Calculated properties

When the dissociation of adsorbed BO into adsorbed B and O on Si-terminated tetragonal MoSi₂(112) is calculated with harmonic transition-state theory on optB88-vdW//rev-vdW-DF2 (remark: the same calculation in rev-vdW-DF2 missed its lab check on barriers; a lower path, on which other bonds change too, may exist), the decadic logarithm of the forward rate coefficient in s⁻¹ at 200 °C is -5.0, the decadic logarithm of the forward rate coefficient in s⁻¹ at 300 °C is -1.8 and the decadic logarithm of the forward rate coefficient in s⁻¹ at 400 °C is 0.4.
We ran scalar-relativistic MP2 on a free pair of neutral calcium and copper atoms (lowest electronic state found, relative to the separate atoms) (remark: not checked against measurements) and found that its E_int at R = 2 Å is 0.231 eV and its E_int at R = 2.2 Å is -0.649 eV.